At the MACE-MPA-0 (machine-learned potential) level, Al4 Mo1 [No. 166] shows an isotropic shear modulus μ (Hill approximation) of 27.45 GPa, an aggregate Young's modulus Y (VRH) of 75.48 GPa, a C11 of 140.8 GPa, a C12 of 107.4 GPa, a C13 of 68.49 GPa and a C33 of 139.2 GPa. At the PET-MAD-S 1.6 (machine-learned potential) level, Al1 Li2 Zn3 [No. 166] shows an isotropic shear modulus μ (Hill approximation) of 36.60 GPa, an aggregate Young's modulus Y (VRH) of 90.49 GPa, a C11 of 108.4 GPa, a C12 of 33.27 GPa, a C13 of 26.19 GPa and a C33 of 127.2 GPa. At the PET-OMat-S+D3(BJ) (machine-learned potential) level, Be1 S3 Zn2 [No. 160] shows an isotropic shear modulus μ (Hill approximation) of 39.08 GPa, an aggregate Young's modulus Y (VRH) of 101.0 GPa, a C11 of 132.7 GPa, a C12 of 57.73 GPa, a C13 of 44.84 GPa and a C33 of 171.5 GPa. According to PET-OMat-S (machine-learned potential), Al7 Ti1 [No. 225] has an isotropic shear modulus μ (Hill approximation) of 40.85 GPa, an aggregate Young's modulus Y (VRH) of 106.8 GPa, a C11 of 140.4 GPa, a C12 of 67.90 GPa, a C44 of 44.25 GPa and an isotropic Poisson ratio (VRH) of 0.307. According to PBEsol+D3, RbInO2 [R-3m] has an isotropic shear modulus μ (Hill approximation) of 50.92 GPa, an aggregate Young's modulus Y (VRH) of 129.9 GPa, a C11 of 176.7 GPa, a C12 of 68.71 GPa and a C13 of 50.34 GPa. According to DFT-PBEsol, AlB2P2Sb [P3m1] has an isotropic shear modulus μ (Hill approximation) of 74.02 GPa, an aggregate Young's modulus Y (VRH) of 180.5 GPa, a C11 of 206.7 GPa, a C12 of 52.38 GPa and a C13 of 47.56 GPa. According to MACE-MPA-0+D3(BJ) (machine-learned potential), ordered HgSe₀.₄Te₀.₆ [No. 160] has an isotropic shear modulus μ (Hill approximation) of 12.28 GPa, an aggregate Young's modulus Y (VRH) of 33.43 GPa, a C11 of 63.67 GPa, a C12 of 33.16 GPa, a C13 of 26.50 GPa and a C33 of 62.14 GPa. According to MACE-MPA-0 (machine-learned potential), NiRh2 [Immm] has an isotropic shear modulus μ (Hill approximation) of 108.4 GPa, an aggregate Young's modulus Y (VRH) of 283.5 GPa, an isotropic Poisson ratio (VRH) of 0.307, a longitudinal wave velocity of the polycrystalline aggregate of 5.942 km/s, an aggregate shear-wave velocity V_S of 3.134 km/s and a Debye temperature from elastic wave velocities of 440.7 K. According to PET-OMat-S (machine-learned potential), Ta3CrMo2 [P4/mmm] has an isotropic shear modulus μ (Hill approximation) of 58.16 GPa, an aggregate Young's modulus Y (VRH) of 160.2 GPa, a C11 of 337.8 GPa, a C12 of 154.4 GPa, a C13 of 159.6 GPa and a C33 of 340.9 GPa. At the PET-OMat-S (machine-learned potential) level, RbPN2 [Fd-3m] shows an isotropic shear modulus μ (Hill approximation) of 107.2 GPa, an aggregate Young's modulus Y (VRH) of 260.3 GPa, a C11 of 234.8 GPa, a C12 of 109.8 GPa, a C44 of 154.0 GPa and an isotropic Poisson ratio (VRH) of 0.214. At the SevenNet-l3i5 (machine-learned potential) level, MgTa2O6 [C2/m] shows an isotropic shear modulus μ (Hill approximation) of 32.45 GPa, an aggregate Young's modulus Y (VRH) of 88.61 GPa, an isotropic Poisson ratio (VRH) of 0.365, a longitudinal wave velocity of the polycrystalline aggregate of 4.685 km/s, an aggregate shear-wave velocity V_S of 2.158 km/s and a Debye temperature from elastic wave velocities of 309.7 K. According to MACE-MPA-0 (machine-learned potential), Mg4ZnS2Te3 [Imm2] has an isotropic shear modulus μ (Hill approximation) of 17.29 GPa, an aggregate Young's modulus Y (VRH) of 45.75 GPa, a maximum zone-centre vibrational frequency of the computational cell of 332.3 cm^-1, an isotropic Poisson ratio (VRH) of 0.323, a longitudinal wave velocity of the polycrystalline aggregate of 4.343 km/s and an aggregate shear-wave velocity V_S of 2.221 km/s. At the PET-OMat-S (machine-learned potential) level, ordered Ga₂Te₁.₅S₀.₅Se [No. 8] shows an isotropic shear modulus μ (Hill approximation) of 10.96 GPa, an aggregate Young's modulus Y (VRH) of 27.93 GPa, a maximum zone-centre vibrational frequency of the computational cell of 316.8 cm^-1, an isotropic Poisson ratio (VRH) of 0.274, a longitudinal wave velocity of the polycrystalline aggregate of 2.877 km/s and an aggregate shear-wave velocity V_S of 1.606 km/s. According to DFT-PBEsol, Cs2CaZn2Se3S [Cm] has an isotropic shear modulus μ (Hill approximation) of 17.62 GPa, an aggregate Young's modulus Y (VRH) of 43.67 GPa, an isotropic Poisson ratio (VRH) of 0.239, a longitudinal wave velocity of the polycrystalline aggregate of 3.317 km/s and an aggregate shear-wave velocity V_S of 1.942 km/s. At the EAM (force field) level, Al7 Ni1 [No. 12] shows an isotropic shear modulus μ (Hill approximation) of 36.31 GPa, an aggregate Young's modulus Y (VRH) of 95.93 GPa, an isotropic Poisson ratio (VRH) of 0.321, a longitudinal wave velocity of the polycrystalline aggregate of 6.538 km/s, an aggregate shear-wave velocity V_S of 3.358 km/s and a Debye temperature from elastic wave velocities of 444.7 K. At the DFT-PBEsol level, Ba2 Ca1 Sn1 Te4 [No. 10] shows an isotropic shear modulus μ (Hill approximation) of 19.94 GPa, an aggregate Young's modulus Y (VRH) of 50.73 GPa, an isotropic Poisson ratio (VRH) of 0.272, a longitudinal wave velocity of the polycrystalline aggregate of 3.439 km/s and an aggregate shear-wave velocity V_S of 1.925 km/s. At the PET-OMAD-S (machine-learned potential) level, CaAl2Te4 [I422] shows an isotropic shear modulus μ (Hill approximation) of 15.75 GPa, an aggregate Young's modulus Y (VRH) of 39.95 GPa, a C11 of 36.51 GPa, a C12 of 25.01 GPa, a C13 of 15.51 GPa and a C33 of 80.95 GPa. According to MACE-MPA-0+D3(BJ) (machine-learned potential), Cd2Hg2Se3S [C2] has an isotropic shear modulus μ (Hill approximation) of 10.85 GPa, an aggregate Young's modulus Y (VRH) of 30.20 GPa, a maximum zone-centre vibrational frequency of the computational cell of 251.3 cm^-1, a formation energy referenced to the I4̄2d phases of CdHgSe₂ and CdHgS₂ of 1.607 meV per atom, an isotropic Poisson ratio (VRH) of 0.391 and a longitudinal wave velocity of the polycrystalline aggregate of 3.046 km/s. At the DFT-PBEsol level, Cs1 Li2 Sb1 [No. 38] shows an isotropic shear modulus μ (Hill approximation) of 8.90 GPa, an aggregate Young's modulus Y (VRH) of 22.74 GPa, an isotropic Poisson ratio (VRH) of 0.277, a longitudinal wave velocity of the polycrystalline aggregate of 2.872 km/s and an aggregate shear-wave velocity V_S of 1.595 km/s. According to SevenNet-0 (machine-learned potential), Al2 Fe3 Si1 [No. 123] has an isotropic shear modulus μ (Hill approximation) of 60.64 GPa, an aggregate Young's modulus Y (VRH) of 165.1 GPa, a C11 of 265.1 GPa, a C12 of 173.1 GPa, a C13 of 171.7 GPa and a C33 of 226.3 GPa. According to PET-OMAD-S (machine-learned potential), B1 In3 P3 Sb1 [No. 156] has an isotropic shear modulus μ (Hill approximation) of 16.18 GPa, an aggregate Young's modulus Y (VRH) of 44.61 GPa, a C11 of 66.47 GPa, a C12 of 52.29 GPa, a C13 of 48.30 GPa and a C33 of 150.2 GPa. According to PET-OMat-S (machine-learned potential), Au1 Ba1 Ga3 [No. 107] has an isotropic shear modulus μ (Hill approximation) of 25.59 GPa, an aggregate Young's modulus Y (VRH) of 65.59 GPa, a C11 of 82.07 GPa, a C12 of 28.90 GPa, a C13 of 36.22 GPa and a C33 of 84.70 GPa. According to DFT-PBEsol, Ba2MgTe2F2 [P-4m2] has an isotropic shear modulus μ (Hill approximation) of 20.95 GPa, an aggregate Young's modulus Y (VRH) of 53.90 GPa, a C11 of 80.34 GPa, a C12 of 20.70 GPa and a C13 of 32.52 GPa. At the PET-MAD-S 1.6 (machine-learned potential) level, Cs1 H2 K1 Pd1 [No. 107] shows an isotropic shear modulus μ (Hill approximation) of 7.32 GPa, an aggregate Young's modulus Y (VRH) of 19.02 GPa, a C11 of 28.08 GPa, a C12 of 11.75 GPa, a C13 of 8.37 GPa and a C33 of 29.12 GPa. According to MACE-MPA-0 (machine-learned potential), Cd2 Cu1 Ti6 [No. 69] has an isotropic shear modulus μ (Hill approximation) of 37.67 GPa, an aggregate Young's modulus Y (VRH) of 101.1 GPa, a maximum zone-centre vibrational frequency of the computational cell of 261.9 cm^-1, an isotropic Poisson ratio (VRH) of 0.342, a longitudinal wave velocity of the polycrystalline aggregate of 5.051 km/s and an aggregate shear-wave velocity V_S of 2.478 km/s. Experimentally, PbCl2 (Pnma) has a shear modulus of 10.24 GPa (orthorhombic, 298 K, Hill average of single-crystal constants, Brillouin scattering elastic constants), a Poisson's ratio of 0.342 (orthorhombic, single crystal, 298 K, isotropic Hill average from single-crystal elastic constants, Brillouin scattering), a longitudinal speed of sound of 2.698 km/s (orthorhombic, single crystal, 298 K, isotropic Hill average from single-crystal elastic constants, Brillouin scattering) and a transverse speed of sound of 1.323 km/s (orthorhombic, 298 K, isotropic Hill average from single-crystal constants, Brillouin scattering elastic constants). At the DFT (r2SCAN) level, cotunnite (PbCl₂) [No. 62] shows an isotropic shear modulus μ (Hill approximation) of 11.11 GPa, an aggregate Young's modulus Y (VRH) of 29.44 GPa, an isotropic Poisson ratio (VRH) of 0.325, a longitudinal wave velocity of the polycrystalline aggregate of 2.722 km/s and an aggregate shear-wave velocity V_S of 1.386 km/s. At the EAM (force field) level, Al2 Pt1 Ti1 [No. 123] (remark: doubtful: it relaxed to a cell whose proportions differ from the given one's by over 8%) shows an isotropic shear modulus μ (Hill approximation) of 35.18 GPa, an aggregate Young's modulus Y (VRH) of 96.51 GPa, a C11 of 183.6 GPa, a C12 of 139.0 GPa, a C13 of 107.1 GPa and a C33 of 120.9 GPa. At the SevenNet-0 (machine-learned potential) level, Mo2 Ti3 [No. 166] shows an isotropic shear modulus μ (Hill approximation) of 30.10 GPa, an aggregate Young's modulus Y (VRH) of 85.36 GPa, a C11 of 209.1 GPa, a C12 of 154.2 GPa, a C13 of 149.8 GPa and a C33 of 232.5 GPa. According to PET-OMAD-S (machine-learned potential), Si2 Ta2 V1 [No. 127] has an isotropic shear modulus μ (Hill approximation) of 107.0 GPa, an aggregate Young's modulus Y (VRH) of 272.4 GPa, a C11 of 318.7 GPa, a C12 of 137.2 GPa, a C13 of 150.0 GPa and a C33 of 288.5 GPa. At the PET-OMat-S (machine-learned potential) level, ScAgGa [P-6m2] shows an isotropic shear modulus μ (Hill approximation) of 41.86 GPa, an aggregate Young's modulus Y (VRH) of 107.5 GPa, a C11 of 166.3 GPa, a C12 of 68.13 GPa, a C13 of 48.26 GPa and a C33 of 108.5 GPa. According to PET-MAD-S 1.6 (machine-learned potential), Fr1 I4 K3 [No. 65] has an isotropic shear modulus μ (Hill approximation) of 5.61 GPa, an aggregate Young's modulus Y (VRH) of 14.27 GPa, an isotropic Poisson ratio (VRH) of 0.273, a longitudinal wave velocity of the polycrystalline aggregate of 2.248 km/s, an aggregate shear-wave velocity V_S of 1.257 km/s and a Debye temperature from elastic wave velocities of 113.4 K. At the MACE-MPA-0 (machine-learned potential) level, Bi1 La3 O3 [No. 12] shows an isotropic shear modulus μ (Hill approximation) of 26.16 GPa, an aggregate Young's modulus Y (VRH) of 70.17 GPa, an isotropic Poisson ratio (VRH) of 0.341, a longitudinal wave velocity of the polycrystalline aggregate of 3.922 km/s, an aggregate shear-wave velocity V_S of 1.927 km/s and a Debye temperature from elastic wave velocities of 227.6 K.